Crystal	Symmetry	Case	Theory	Remark	Result	observed
monoclinic In2PbBr2I2	#12	-	SevenNet-l3i5 (machine-learned potential)	-	bulk modulus 10 GPa	-
orthorhombic Ca4MgTe5	#71	-	PBEsol+D3	doubtful: it includes the strain energy of another functional's geometry	ΔE_f -1.48 eV/atom	-
orthorhombic Ga2BP3	#36	-1.5% uniaxial strain along [010]	MS0	-	average volume per atom 16.7 A^3/atom	-
tetragonal CsRb2TeF	#123	-	PBEsol+D3(BJ)	-	average volume per atom 32.7 A^3/atom	-
tetragonal Ag2CdSiTe4	#121	on the lattice of Ag2ZnSiTe4	r2SCAN	-	lowest Γ-point phonon frequency excluding acoustic modes (imaginary reported as negative) 20.58 cm-1	-
monoclinic CaGa2Se2Te2	#5	-	PET-OMAD-S (machine-learned potential)	without LO-TO splitting	maximum zone-center phonon frequency (no LO-TO splitting) 247 cm-1	-
Hf2Al	Amm2	-	PBEsol	-	average volume per atom 19.8 A^3/atom	-
FeAg2Cu	P4/mmm	-	TM	-	computed band gap 0.00 eV	-
As2SO6	C2/c	-	PBEsol	-	computed lowest direct band-gap energy E_dir 3.681 eV	-
L12 MnNi3	Pm-3m	-	r2SCAN	-	average DOS within approximately ±0.2 eV of the Fermi level 0.475 states/eV per atom; average Fermi velocity 4.205 10⁵ m/s; spin polarization near the Fermi level -30.11 %; largest on-site spin moment 3.615 Bohr magnetons	ordered moment 3.2 μB (for Mn, ordered alloy)
monoclinic SnGeMnTe4	#8	-	rVV10	-	net magnetization 0.54 μ_B/atom	-
orthorhombic LuTaO4	#36	-	SevenNet-l3i5 (machine-learned potential)	-	polycrystalline shear modulus in the Voigt-Reuss-Hill approximation 53.39 GPa; Hill-averaged Young's modulus 138.6 GPa; Poisson's ratio (Hill) 0.298; polycrystalline longitudinal sound velocity 4.625 km/s; speed of sound (shear waves, polycrystal) 2.481 km/s; Debye temperature (elastic) 347.3 K	-
tetragonal Sb3O4Br	#123	-	PBEsol	-	speed of sound (shear waves, polycrystal) 2.538 km/s; Debye temperature (elastic) 332.3 K	-
tetragonal Pb2AlNbO6	#87	-	HSE06	-	lowest Γ-point phonon frequency excluding acoustic modes (imaginary reported as negative) -29.36 cm-1	-
orthorhombic ordered Hf0.2Zr0.8	#71	-2% biaxial strain in the (010) plane	PET-MAD-S 1.6 (machine-learned potential)	-	lowest Γ-point phonon frequency excluding acoustic modes (imaginary reported as negative) 69.01 cm-1	-
monoclinic CsRbH4N2	#6	-	rMS-RPBEl	-	effective mass of electrons 0.43 m0	-